Within r2SCAN+U+rVV10, Sn2CoO6 in P42/mnm is found to have a net magnetic moment μ of 0.00 Bohr magnetons per atom.
YH2IO6 in P21/c was studied in r2SCAN+rVV10, where its net magnetic moment μ equals 0.00 Bohr magnetons per atom.
MgSiO3 in C2/m was studied in r²SCAN, where its net magnetic moment μ equals 0.00 Bohr magnetons per atom.
Within r²SCAN, Ga2Ni3Ge in P63/mmc is found to have a net magnetic moment μ of 0.00 Bohr magnetons per atom.
Zr3P6O17F8 in P21/m was studied in r2SCAN+rVV10, where its net magnetic moment μ equals 0.00 Bohr magnetons per atom.
CuGe2O5 in P21/m was studied in r²SCAN, where its net magnetic moment μ equals 0.00 Bohr magnetons per atom.
hexagonal HgO was studied in r2SCAN+rVV10, where its net magnetic moment μ equals 0.00 Bohr magnetons per atom.
Within r2SCAN+rVV10, AsSe2 in P21 is found to have a net magnetic moment μ of 0.00 Bohr magnetons per atom.
SnNiY in Pnma was studied in r²SCAN, where its net magnetic moment μ equals 0.00 Bohr magnetons per atom.
Within r2SCAN+rVV10, HfTi2Se4 in Pnnm is found to have a net magnetic moment μ of 0.00 Bohr magnetons per atom.
Mo2NiO7 in P-1 was studied in r2SCAN+U+rVV10 (remark: the magnetic order is undecided), where its net magnetic moment μ equals 0.00 Bohr magnetons per atom.
Within r2SCAN+U, Rh3CrO6 in R-3m is found to have a net magnetic moment μ of 0.00 Bohr magnetons per atom.